According to DFT (PBEsol), trigonal ordered Sn<sub>0.5</sub>Si<sub>0.5</sub>C in P3m1, trigonal has a C<sub>13</sub> of 63.02 GPa, a C<sub>33</sub> of 411.3 GPa and a C<sub>44</sub> of 96.19 GPa.

According to rev-vdW-DF2, Cu2SSe in P4mm has a C<sub>13</sub> of 21.84 GPa, a C<sub>33</sub> of 47.71 GPa, a C<sub>44</sub> of 5.39 GPa and a ν<sub>H</sub> of 0.342.

At the PBE+D3 level, rhombohedral ordered In<sub>0.5</sub>Ga<sub>0.5</sub>S in R3m, rhombohedral shows a C<sub>13</sub> of 13.08 GPa, a C<sub>33</sub> of 36.75 GPa and a C<sub>44</sub> of 11.31 GPa.

According to DFT (PBEsol), trigonal InGaAlN<sub>3</sub> in P3m1, trigonal has a C<sub>13</sub> of 96.30 GPa, a C<sub>33</sub> of 344.1 GPa and a C<sub>44</sub> of 68.27 GPa.

At the DFT (PBE) level, rhombohedral ordered AlAs<sub>0.5</sub>Sb<sub>0.5</sub> in R3m, rhombohedral shows a C<sub>13</sub> of 28.69 GPa, a C<sub>33</sub> of 115.0 GPa and a C<sub>44</sub> of 29.36 GPa.

According to r2SCAN+rVV10, hexagonal ordered W<sub>0.75</sub>Mo<sub>0.25</sub>Se<sub>2</sub> in P-6m2, hexagonal has a C<sub>13</sub> of 10.87 GPa, a C<sub>33</sub> of 47.51 GPa, a C<sub>44</sub> of 15.90 GPa and a ν<sub>H</sub> of 0.208.

According to DFT-LDA, tetragonal Cs<sub>2</sub>PbSnI<sub>6</sub> in P4/m, tetragonal has a C<sub>13</sub> of 11.96 GPa, a C<sub>33</sub> of 51.45 GPa and a C<sub>44</sub> of 4.57 GPa.

According to revPBE, tetragonal ordered Ti<sub>0.5</sub>Zr<sub>0.5</sub>C in P4/mmm, tetragonal has a C<sub>13</sub> of 104.0 GPa, a C<sub>33</sub> of 462.8 GPa, a C<sub>44</sub> of 157.6 GPa, a ν<sub>H</sub> of 0.204, a v<sub>L</sub> (polycrystal) of 8.796 km s⁻¹ and a transverse sound velocity v<sub>t</sub> of the polycrystalline aggregate of 5.361 km s⁻¹.

According to DFT (PBEsol), Ga2AlSb3 in I-4m2 has a C<sub>13</sub> of 38.18 GPa, a C<sub>33</sub> of 81.09 GPa, a C<sub>44</sub> of 38.52 GPa, a ν<sub>H</sub> of 0.256, a calculated Vickers hardness (empirical relation) of 4.617 GPa and a v<sub>L</sub> (polycrystal) of 4.268 km s⁻¹.

At the DFT-LDA level, tetragonal WAs in I4<sub>1</sub>md, tetragonal shows a C<sub>13</sub> of 177.2 GPa, a C<sub>33</sub> of 281.0 GPa and a C<sub>44</sub> of 83.46 GPa.

According to DFT (r2SCAN), tetragonal Ga<sub>2</sub>MoO<sub>6</sub> in P4<sub>2</sub>/mnm, tetragonal has a C<sub>13</sub> of 152.3 GPa, a C<sub>33</sub> of 452.3 GPa, a C<sub>44</sub> of 102.0 GPa, a ν<sub>H</sub> of 0.296, a v<sub>L</sub> (polycrystal) of 7.779 km s⁻¹ and a transverse sound velocity v<sub>t</sub> of the polycrystalline aggregate of 4.186 km s⁻¹.

According to DFT-LDA, Ga2AlP3 in I-4m2 (on the lattice of Ga2AlAs3) has a C<sub>13</sub> of 27.21 GPa, a C<sub>33</sub> of 99.97 GPa, a C<sub>44</sub> of 57.22 GPa, a ν<sub>H</sub> of 0.145, a v<sub>L</sub> (polycrystal) of 5.980 km s⁻¹ and a transverse sound velocity v<sub>t</sub> of the polycrystalline aggregate of 3.853 km s⁻¹.

At the DFT (PBE) level, rhombohedral BeHgS<sub>2</sub> in R3m, rhombohedral shows a C<sub>13</sub> of 45.41 GPa, a C<sub>33</sub> of 158.3 GPa, a C<sub>44</sub> of 28.81 GPa, a ν<sub>H</sub> of 0.311, a v<sub>L</sub> (polycrystal) of 4.187 km s⁻¹ and a transverse sound velocity v<sub>t</sub> of the polycrystalline aggregate of 2.193 km s⁻¹.

At the DFT (PBE) level, trigonal In<sub>4</sub>Al<sub>2</sub>P<sub>3</sub>As<sub>3</sub> in P3m1, trigonal shows a C<sub>13</sub> of 30.13 GPa, a C<sub>33</sub> of 124.7 GPa, a C<sub>44</sub> of 25.99 GPa, a ν<sub>H</sub> of 0.275, a calculated Vickers hardness (empirical relation) of 4.755 GPa and a v<sub>L</sub> (polycrystal) of 4.785 km s⁻¹.

According to DFT (PBE), rhombohedral Ti<sub>2</sub>PbSnO<sub>6</sub> in R-3, rhombohedral has a C<sub>13</sub> of 44.18 GPa, a C<sub>33</sub> of 118.9 GPa, a C<sub>44</sub> of 20.03 GPa, a ν<sub>H</sub> of 0.330, a v<sub>L</sub> (polycrystal) of 5.006 km s⁻¹ and a transverse sound velocity v<sub>t</sub> of the polycrystalline aggregate of 2.520 km s⁻¹.

At the DFT (PBE) level, rhombohedral Bi<sub>2</sub>PbSnO<sub>6</sub> in R-3, rhombohedral shows a C<sub>13</sub> of 24.10 GPa, a C<sub>33</sub> of 100.2 GPa, a C<sub>44</sub> of 30.73 GPa, a ν<sub>H</sub> of 0.278, a v<sub>L</sub> (polycrystal) of 3.544 km s⁻¹ and a transverse sound velocity v<sub>t</sub> of the polycrystalline aggregate of 1.966 km s⁻¹.